DFT results

HSE gives YLa$_{2}$Ag in I-4m2, #119 (in the MgLa$_{2}$Y lattice) (remark: without LO-TO splitting) a maximum zone-center phonon frequency (no LO-TO splitting) of 109 cm-1.
DFT-LDA gives SnLa$_{2}$BaO$_{6}$ in R3, #146 an average electron effective mass of 0.52 m0.
r²SCAN predicts that AuAgBa$_{2}$O$_{4}$ in C2/m, #12 has a density ρ of 7.436 g/cc, an average nearest-neighbor distance ⟨d$_{NN}$⟩ of 2.188 Å, a length of lattice vector a of 7.364 Å, a cell length b of 10.17 Å, a c-axis lattice parameter of 3.838 Å and a lattice parameter β (conventional cell) of 90.18 deg.
PET-MAD-S 1.6 (machine-learned potential) gives MgSc3Cu2 in P4/mmm an enthalpy of formation of -0.20 eV per atom.
RPA@r²SCAN predicts that TiSi$_{2}$C$_{3}$ in Imm2, #44 has an enthalpy of formation of -0.13 eV per atom.
r²SCAN predicts that TaSc$_{6}$SbO$_{2}$ in Fm-3m, #225 has a calculated E$_{gap}$ of 0.00 eV.
PBEsol+DMFT predicts that CoTiCrSi in F-43m, #216 (in the CrMnCoSi lattice) has a largest persistent d-electron local moment in the paramagnet of 0.782 μB, a max. d-shell μ$_{inst}$ of 1.924 μB and a quasiparticle mass enhancement of 1.505.
HSE gives In$_{2}$AgPSe$_{2}$ in I-4m2, #119 ((001)-plane biaxial strain: -0.5%) a min. optical phonon freq. at Γ (imag. as negative) of 35.35 cm-1.
PET-OMAD-S (machine-learned potential) predicts that PbCdSe$_{2}$ in Pmc2$_{1}$, #26 (remark: without LO-TO splitting) has a maximum zone-center phonon frequency (no LO-TO splitting) of 191 cm-1.
GGA-PBEsol predicts that AlCu$_{2}$ in Fm-3m, #225 has a V/N of 14.7 Å3/atom.
GGA-PBEsol gives ScInSe2 in P63/mmc (-1% biaxial strain in the (0001) plane) a min. optical phonon freq. at Γ (imag. as negative) of 41.78 cm-1.
r²SCAN predicts that Cu2CdTiS4 in I-42m (remark: doubtful) has an average ε$_{∞}$ of 9.582 and an orientationally averaged refractive index in the long-wavelength limit of 3.095.
r²SCAN+D3(BJ)-ATM predicts that ordered Cd$_{0.5}$Mg$_{0.5}$S in Pmn2$_{1}$, #31 (+1.2% uniaxial deformation along [001]) (remark: without LO-TO splitting) has a maximum zone-center phonon frequency (no LO-TO splitting) of 358 cm-1.
PBEsol+D3(BJ) gives ordered In$_{0.5}$Ga$_{0.25}$Al$_{0.25}$N in P-42m, #111 ((001)-plane biaxial strain: -1%) a calculated E$_{gap}$ of 0.77 eV.
Stillinger-Weber (force field) predicts that ordered Hg$_{0.5}$Cd$_{0.5}$S$_{0.5}$Se$_{0.5}$ in P6$_{3}$mc, #186 has a V/N of 26.4 Å3/atom.
GW (G0W0@HSE06) predicts that chalcopyrite GaCuS$_{2}$ in I-42d, #122 has a calculated E$_{gap}$ of 2.12 eV. Experiment gives it a band gap of 2.5 eV (chalcopyrite, 298 K).